DFT results

crystal  functional  minimum adsorbate–surface C–Ru distance [Å]  longest intra-adsorbate C-C bond length [Å]  d_C–H of the adsorbed species [Å]
CCHCCHCC* on Ru(10-15)  rev-vdW-DF2  1.99  1.45  1.10